Simulation summary

Calculations on a sheet of Hf3ZrSe4Te3S with PET-OMAD-S (machine-learned potential) (remark: doubtful: the cell and its end members may not have kept one structure) yield an energy of mixing from Hf4Se4Te3S and Zr4Se4Te3S as such sheets of -0.974 meV/atom.